{"formula": "ordered Ga0.875Al0.125As", "sg": "F-43m, no. 216", "case": "Fe_i, an ordered alloy, in the growth that favours it most, with chemical potentials relative to the elements of 0 eV for Fe", "xc": "r2SCAN with HSE06 band edges", "remark": "a lower state may be missing; the defect may not keep this charge in a larger cell; not checked against measurements", "E_form at the VBM (q = +3) [eV]": 1.78}
{"formula": "SiO2 on GaN(1-100)", "case": "Ga atom (bonded to 1 H at 1.54 Å and 3 N at 1.97 to 2.01 Å; bonded to the added H; 0.7 Å into the GaN from the interface) at an N vacancy with added 2 H (charge 0; spin moment 1 μB; 0.3 Å into the amorphous SiO2 from the interface) in a stack", "xc": "HSE06 ΔSCF", "remark": "atoms' shifts narrowly missed their lab check; one small model of the interface; the mean of any spin-split line; atoms move off their sites; a lower structure may be missing", "Ga 2p binding energy shift with respect to the same atom without the defect [eV]": -0.40}